DFT (r2SCAN) gives Mg2Si [Fm-3m] (-2% biaxial strain in the (111) plane) a min. optical phonon freq. at Γ (imag. as negative) of 273.0 cm^-1.
DFT (PBEsol) gives In₂BiSbSe₄ [P2/m] a min. optical phonon freq. at Γ (imag. as negative) of 42.64 cm^-1.
PET-MAD-S 1.6 (machine-learned potential) predicts that SrInO₆I [P312] has a min. optical phonon freq. at Γ (imag. as negative) of 85.54 cm^-1.
GFN1-xTB (tight binding) predicts that NaAg4Br5 [I4/mmm] (+1.6% biaxial strain in the (001) plane, other dimensions held) has a min. optical phonon freq. at Γ (imag. as negative) of 15.48 cm^-1.